Calculated properties

formula & system & method & remark & result \\
\hline
metal–ferroelectric–metal stack (P4mm PbZr0.5Ti0.5O3 (001) film, IrAl (001) electrodes with Ir termination, short-circuited) & 17 cation planes thick, ending in (Zr,Ti)O2, ordered alloy, CsCl-type IrAl strained to fit the film, abrupt single-domain model, planes counted from the interface that the polarization points away from & r2SCAN+rVV10 & not checked against measurements; the electrode is strained by up to 5.7% & out-of-plane polar cation–anion displacement in cation layer 13 0.31 Å; out-of-plane polar cation–anion displacement in cation layer 14 0.42 Å; out-of-plane polar cation–anion displacement in cation layer 15 0.31 Å; out-of-plane polar cation–anion displacement in cation layer 16 0.37 Å; out-of-plane polar cation–anion displacement in cation layer 17 0.32 Å \\
Rh(001)/P4mm-PbTiO3(001)/Rh(001) junction in short circuit & 16 cation planes thick, ending in TiO2 below and PbO above, fcc Rh strained to fit the film, abrupt single-domain model, polarized away from the top interface, planes counted from the interface that the polarization points away from & r2SCAN+rVV10 & not checked against measurements & out-of-plane polar cation–anion displacement in cation layer 13 0.29 Å; out-of-plane polar cation–anion displacement in cation layer 14 0.22 Å; out-of-plane polar cation–anion displacement in cation layer 15 0.25 Å; out-of-plane polar cation–anion displacement in cation layer 16 0.21 Å \\